DFT results

dried a-SiO2 slab with a free OH coverage of 1.4 nm⁻² and strained Si exposed at the surface, N atom (bonded to N and C, and to Si of the surface) of intact adsorbed benzotriazole, coverage 0.69 per nm² by PBEsol ΔSCF on r2SCAN+rVV10 geometries (remark: not checked against measurements; one small patch, and a learned potential made the glass; the surface is metastable, as it has a lower form) => core-level N 1s binding-energy shift (relative to N bonded to N and C in gaseous benzotriazole) 2.33 eV
beta-silicon nitride (P6_3/m), Hg_{Si}, charge -2, atom: N with 2 Si at 1.63 to 1.64 Å and 1 Hg at 2.09 Å, 2.1 Å from the defect by HSE06 ΔSCF on r2SCAN geometries (remark: such values missed their lab check) => ΔEB(N 1s) relative to the same site in the perfect lattice -2.55 eV, N 1s core-level shift with respect to the site-averaged pristine bulk value -2.45 eV
silicon, S_{Si}–N_{Si} center, charge +1, atom: N with 3 Si at 1.83 to 1.84 Å, part of the defect by HSE06 ΔSCF on r2SCAN geometries (remark: such values missed their lab check; one k-point can split like atoms by about 0.3 eV) => N 1s core-level binding energy shift relative to substitutional N on the Si site in charge state -1 0.82 eV
aluminum nitride, V_{N}–Mg_{Al} center, charge 0, atom: N with 3 Al at 1.84 to 1.85 Å and 1 Mg at 2.01 Å, 2.0 Å from the defect by r2SCAN ΔSCF (remark: such values missed their lab check) => N 1s core-level shift relative to the perfect crystal -0.71 eV, initial-state N 1s binding-energy shift with respect to the pristine crystal -0.66 eV, screening contribution to the N 1s binding-energy shift with respect to the pristine crystal -0.05 eV
Ru(0001), with a full layer of H in fcc hollows, N atom (in C6H19N2Si, which has no bond to the surface; bonded to H, 2 C and Si) of reacted SiMe2(NMe2)2 (turned into C6H19N2Si (with H from the slab, with no bond to the surface)), coverage 0.99 per nm² by r2SCAN ΔSCF on r2SCAN+rVV10 geometries (remark: not checked against measurements; other products may be lower; the hole is probably overscreened in this small cell; a charge-transfer final state, so the main line may lie higher) => binding-energy shift ΔEB of the N 1s level from that of N bound to 2 C and Si in gaseous (CH3)2Si[N(CH3)2]2 after addition of the adsorbate-free surface's work function φ 3.21 eV, final-state (screening) part of the N 1s shift (relative to N bonded to 2 C and Si in gaseous SiMe2(NMe2)2, after adding the adsorbate-free surface's work function) -1.85 eV
adsorbate-free Mo(110), N atom (bonded to 3 F, and to Mo of the surface) of intact adsorbed NF3, coverage 0.89 per nm² by RPBE ΔSCF on r2SCAN+rVV10 geometries (remark: not checked against measurements; at best metastable, as a reacted form is lower) => N 1s chemical shift from nitrogen bonded to 3 F in the free NF3 molecule, vacuum-referenced by adding the adsorbate-free surface's work function -4.98 eV
SiO2 on Si3N4, N atom (bonded to 3 Si at 1.68 to 1.76 Å; 3.8 Å from the defect's centre; 3.7 Å into the amorphous Si3N4 from the interface) at a Si dangling bond (backed by two N and one O) (charge -1; 0.2 Å into the amorphous Si3N4 from the interface) in a stack by r2SCAN ΔSCF on HSE06 geometries (remark: atoms' shifts narrowly missed their lab check; one small model of the interface) => N 1s binding energy shift relative to the average inside the defect-free amorphous Si3N4 -0.51 eV
GaN(0001), with OH on three in four of the top Ga atoms and H2O on the rest, surface N atom (bonded to 4 Ga; 2.5 Å below the surface's top heavy atom; one of 12 alike) by r2SCAN ΔSCF on r2SCAN+rVV10 geometries (remark: its lab check passed, but had no case like this; the slab has an unscreened polarization field; the surface is metastable, as it has a lower form; the slab's own field lowers the top's lines by roughly 0.2 eV against the substrate's) => N 1s binding energy shift relative to the substrate peak 0.02 eV, initial-state N 1s chemical shift referenced to the substrate signal -0.17 eV
bare non-crystalline InGaZnO4, N atom (in C6H18N3Si; bonded to 2 C and Si, and to Zn of the surface) of reacted SiH(NMe2)3 (split into C6H18N3Si (on O and Zn) and H (on Ga)), coverage 0.86 per nm² by r2SCAN ΔSCF on r2SCAN+rVV10 geometries (remark: not checked against measurements; one small patch, and a learned potential made the glass; other products may be lower) => EB(N 1s) − EB(N 1s, N bonded to 2 C and Si in gas-phase SiH(NMe2)3) 1.51 eV, initial-state contribution to ΔEB(N 1s), referenced to the N site with one Si and 2 C neighbors in HSi[N(CH3)2]3(g) 2.91 eV, final-state (screening) part of the N 1s shift (relative to N bonded to 2 C and Si in gaseous SiH(NMe2)3) -1.40 eV
adsorbate-free Rh(111), N atom (in C2H6N; bonded to 2 C, and to 2 Rh of the surface) of reacted Ta(NMe2)5 (split into C8H24N4Ta (on Rh) and C2H6N (on Rh)), coverage 1.01 per nm² by r2SCAN ΔSCF on r2SCAN+rVV10 geometries (remark: not checked against measurements; other products may be lower) => N 1s CLS vs. the average over distinct N sites bonded to 2 C and Ta in gaseous pentakis(dimethylamido)tantalum(V), aligned to the vacuum level by adding the adsorbate-free slab's work function 0.72 eV, initial-state part of the N 1s shift (relative to N bonded to 2 C and Ta in gaseous Ta(NMe2)5, the mean over its unlike such atoms, after adding the adsorbate-free surface's work function) 3.37 eV, final-state (screening) part of the N 1s shift (relative to N bonded to 2 C and Ta in gaseous Ta(NMe2)5, the mean over its unlike such atoms, after adding the adsorbate-free surface's work function) -2.65 eV
OH-terminated amorphous HfO2 (6.7 OH nm⁻²), N atom (bonded to H and 2 C, and to Hf of the surface) of intact adsorbed HNMe2, coverage 0.84 per nm² by r2SCAN ΔSCF on r2SCAN+rVV10 geometries (remark: not checked against measurements; one small patch, and a learned potential made the glass) => core-level N 1s binding-energy shift (relative to N bonded to H and 2 C in gaseous HNMe2) -0.10 eV, initial-state part of the N 1s shift (relative to N bonded to H and 2 C in gaseous HNMe2) 1.50 eV, final-state (screening) part of the N 1s shift (relative to N bonded to H and 2 C in gaseous HNMe2) -1.60 eV
boron nitride (F-43m), Si_{B}, charge +1, atom: N with 3 B at 1.57 Å and 1 Si at 1.68 Å, 1.7 Å from the defect by PBEsol ΔSCF on r2SCAN geometries (remark: such values missed their lab check) => N 1s core-level shift relative to the perfect crystal 1.00 eV
OH-terminated amorphous Al2O3 (7.2 OH nm⁻²), N atom (bonded to 2 N) of intact adsorbed benzotriazole, coverage 0.90 per nm² by r2SCAN ΔSCF on r2SCAN+rVV10 geometries (remark: not checked against measurements; one small patch, and a learned potential made the glass; the surface is metastable, as it has a lower form) => core-level N 1s binding-energy shift (relative to N bonded to 2 N in gaseous benzotriazole) -0.01 eV, initial-state part of the N 1s shift (relative to N bonded to 2 N in gaseous benzotriazole) 1.04 eV, final-state (screening) part of the N 1s shift (relative to N bonded to 2 N in gaseous benzotriazole) -1.05 eV
TiN(001)/a-Al2O3/TiN(001) stack with 5.2 extra O atoms per nm², N atom (bonded to 6 Ti at 2.10 to 2.15 Å; 3.0 Å from the defect's centre; 2.2 Å into the electrode from the electrode's outer plane) at an N vacancy (4.3 Å into the electrode from the electrode's outer plane) in a stack by LAK ΔSCF on r2SCAN geometries (remark: atoms' shifts narrowly missed their lab check; one small model of the interface; the stack has a lower, rebuilt form) => ΔEB(N 1s) relative to the same atom in the defect-free system 0.09 eV
clean NiAl(110) slab, N atom (bonded to 2 C and Al, and to Al of the surface; one of 2 alike) of intact adsorbed Al(NMe2)3, coverage 1.08 per nm² by r2SCAN ΔSCF on r2SCAN+rVV10 geometries (remark: not checked against measurements) => core-level N 1s binding-energy shift (relative to N bonded to 2 C and Al in gaseous Al(NMe2)3, after adding the adsorbate-free surface's work function) -0.12 eV, initial-state part of the N 1s shift (relative to N bonded to 2 C and Al in gaseous Al(NMe2)3, after adding the adsorbate-free surface's work function) 2.07 eV, final-state (screening) part of the N 1s shift (relative to N bonded to 2 C and Al in gaseous Al(NMe2)3, after adding the adsorbate-free surface's work function) -2.19 eV
epitaxial Al0.25Ga0.75N constrained to the in-plane lattice of its GaN(0001) substrate, N atom (bonded to 1 Al at 1.90 Å and 3 Ga at 1.95 Å; 0.9 Å into the GaN from the interface at the N face (000-1) of GaN) in a stack by PBEsol ΔSCF on HSE06 geometries (remark: atoms' shifts narrowly missed their lab check; one small model of the interface; the alloy is an ordered stand-in) => ΔEB(N 1s) referenced to the average line position inside the GaN -0.12 eV, initial-state contribution to the N 1s core-level shift relative to the mean line inside the GaN -0.25 eV, final-state contribution to the N 1s core-level shift relative to the mean line inside the GaN 0.13 eV